Pb3Sn2S5 (C2/m, #12), under +2.25% shear between [100] and [010] by LDA → strain energy 0.795 meV per atom, tangential stress 0.456 GPa
ZrSSe, atomically thin sheet, under an in-plane biaxial strain of +3% by HSE06 (remark: doubtful) → electron affinity 4.70 eV